Calculated properties

Crystal; Space group; System; experimental value; Functional; Result
CuRbTeS3; P213, #198; -; -; r2SCAN+rVV10; "theoretical density 3.45 g/cm3; E_coh 3.30 eV/atom"
Li3NiIr5Zn; Cm; -; -; DFT-r2SCAN; "theoretical density 13.89 g/cm3; N(EF) 0.432 per eV per atom"
ScKSi; P4/nmm, #129; -; -; DFT-r2SCAN; "theoretical density 2.07 g/cm3; formation energy with respect to competing phases 213 meV atom⁻¹; E_coh 3.55 eV/atom"
AlCu8Ge; P21, #4; -; -; DFT-r2SCAN; "theoretical density 8.24 g/cm3; formation energy with respect to competing phases 20 meV atom⁻¹; E_coh 3.92 eV/atom; N(EF) 0.18 per eV per atom"
scandium disilicate; Pnma, #62; -; Sc2Si2O7 (C2/m): density = 3.39 g/cm³; r2SCAN+rVV10; "theoretical density 3.54 g/cm3; E_coh 6.88 eV/atom"
V2SrO5; Pmmn, #59; -; -; r2SCAN+U; "theoretical density 4.19 g/cm3; formation energy with respect to competing phases -1 meV atom⁻¹"
RuTi3O8; P2/m, #10; -; -; r2SCAN+U; "theoretical density 4.90 g/cm3; formation energy with respect to competing phases 36 meV atom⁻¹"
CdRb2GeTe4; Fddd, #70; -; -; r2SCAN+rVV10; "theoretical density 4.72 g/cm3; formation energy with respect to competing phases 24 meV atom⁻¹; E_coh 2.84 eV/atom"
arsenic triselenide; C2/m, #12; -; "As2Se3 (amorphous): density = 4.62 g/cm³ (bulk glass); As2Se3 (phase not stated): cohesive energy = 2.93 eV per atom (heats of formation)"; r2SCAN+rVV10; "theoretical density 5.31 g/cm3; formation energy with respect to competing phases 14 meV atom⁻¹; E_coh 2.97 eV/atom"
ReIr; P-3m1; no spin; -; DFT-r2SCAN; "theoretical density 21.81 g/cm3; E_coh 7.48 eV/atom; N(EF) 0.784 per eV per atom"
Cs2Cd3Te4; Ibam; -; Cs2Cd3Te4 (phase not stated): density = 5.54 g/cm³; r2SCAN+rVV10; "theoretical density 5.42 g/cm3; formation energy with respect to competing phases -35 meV atom⁻¹; E_coh 2.60 eV/atom"
trifluorosulfonium tetrafluoroborate; Pnma, #62; -; -; rev-vdW-DF2; "theoretical density 2.45 g/cm3; formation energy with respect to competing phases -47 meV atom⁻¹"